First-principles data

[PET-OMat-S (machine-learned potential)] NiMoO₃ (space group R3̄, No. 148), +2% (0001) biaxial strain, out-of-plane dimension fixed (remark: doubtful: it relaxed to a cell whose proportions differ from the given one's by over 8%): strain energy per atom = 10.48 meV per atom, average of the two in-plane principal stresses (tension taken as positive) = 7.192 GPa
[PET-OMAD-S (machine-learned potential)] LaSc₂Ga₃ (space group P4/mmm, No. 123), (001) biaxial strain, ε = +0.8%: strain energy per atom = 0.448 meV per atom, average of the two in-plane principal stresses (tension taken as positive) = 0.451 GPa
[r²SCAN+rVV10] Cu₂SiS₃ (space group Cmc2₁, No. 36), uniaxial [100] strain of +2%: strain energy per atom = 2.291 meV per atom, stress along the uniaxial loading direction (positive for tension) = 2.147 GPa
[PBEsol] K₃NaMoWO₈ (space group P3m1, No. 156), +1% uniaxial deformation along [112̄0], cell otherwise fixed (remark: doubtful: the cells may differ in a second way, such as a distortion that only some of them made, so their differences needn't come from the stated change): strain energy per atom = 0.025 meV per atom, stress along the uniaxial loading direction (positive for tension) = 0.363 GPa
[r²SCAN] Al₅As₃Sb₂ (space group Imm2, No. 44), (001) biaxial strain, ε = +3%: strain energy per atom = 14.06 meV per atom, average of the two in-plane principal stresses (tension taken as positive) = 2.866 GPa
[optB88-vdW] Sc₂InGaN₄ (space group P3m1, No. 156), uniaxial [0001] strain of +0.8%: strain energy per atom = 0.254 meV per atom, stress along the uniaxial loading direction (positive for tension) = 0.847 GPa
[PET-OMat-S+D3(BJ) (machine-learned potential)] W₂MoS₆ (space group Cm, No. 8), +2.4% (001) biaxial strain, out-of-plane dimension fixed: strain energy per atom = 8.903 meV per atom, average of the two in-plane principal stresses (tension taken as positive) = 3.151 GPa
[r²SCAN] magnesium silicide (Mg₂Si) (space group Fm3̄m, No. 225), sheared by +3% between the [001] and [110] axes: strain energy per atom = 3.023 meV per atom, shear component of the stress tensor = 1.530 GPa
[LDA] GaS (space group R-3m), +3.38% shear strain between [1-100] and [0001]: strain energy per atom = 0.769 meV per atom, shear component of the stress tensor = 0.321 GPa
[MACE-MPA-0 (machine-learned potential)] cobalt monoboride (CoB) (space group Pnma, No. 62), (010) biaxial strain, ε = -3%: strain energy per atom = 16.78 meV per atom, average of the two in-plane principal stresses (tension taken as positive) = -12.37 GPa
[SOGGA] AlN (space group F-43m), +1.5% uniaxial strain along [111]: strain energy per atom = 2.945 meV per atom, stress along the uniaxial loading direction (positive for tension) = 6.153 GPa
[r²SCAN] CsLiCu2Br4 (space group I222), -0.5% uniaxial strain along [100]: strain energy per atom = 0.038 meV per atom, stress along the uniaxial loading direction (positive for tension) = -0.074 GPa
[PBEsol] Al₆PAs₅ (space group C222, No. 21), (001) biaxial strain, ε = +0.75%: strain energy per atom = 0.820 meV per atom, average of the two in-plane principal stresses (tension taken as positive) = 0.805 GPa
[CHGNet 0.3.0 (machine-learned potential)] RbNaCdF₆ (space group P312, No. 149), sheared by +1.5% between the [112̄0] and [0001] axes: strain energy per atom = 0.090 meV per atom, shear component of the stress tensor = 0.112 GPa
[PET-OMat-S+D3(BJ) (machine-learned potential)] Cd3ZnSTe3 (space group R3m), +1.5% biaxial strain in the (11-20) plane: strain energy per atom = 3.227 meV per atom, average of the two in-plane principal stresses (tension taken as positive) = 1.113 GPa
[r²SCAN] antiperovskite Ti₃InN, (001) biaxial strain, ε = -1%: strain energy per atom = -3.556 meV per atom, average of the two in-plane principal stresses (tension taken as positive) = 1.571 GPa